Calculated properties

G0W0@r2SCAN, with spin-orbit coupling where it matters, at 300 K gives tetragonal O₄TiZn₂ (start: r²SCAN, carriers: electrons) a G0W0 electron density-of-states effective mass of 1.93 m_0.

G0W0@r2SCAN, with spin-orbit coupling where it matters, at 300 K gives tetragonal CsP₃Zn₄ (space group P4/mmm, no. 123) (start: r²SCAN, carriers: electrons) a G0W0 electron density-of-states effective mass of 0.63 m_0.

G0W0@r2SCAN, with spin-orbit coupling where it matters, at 300 K gives monoclinic Ga₄KNa₃Se₆ (space group C2/m, no. 12) (start: r²SCAN, carriers: electrons) a G0W0 electron density-of-states effective mass of 0.24 m_0.

G0W0@r2SCAN, with spin-orbit coupling where it matters, at 300 K predicts that InGa3O6 (space group Cm) (start: r²SCAN, carriers: both) has a G0W0 electron density-of-states effective mass of 0.25 m_0 and a valence-band density of states mass from G₀W₀ of 5.35 m_0.

G0W0@r2SCAN, with spin-orbit coupling where it matters, at 300 K gives orthorhombic Lu₂Te₃ (space group Fddd, no. 70) (start: r²SCAN, carriers: electrons) a G0W0 electron density-of-states effective mass of 0.87 m_0.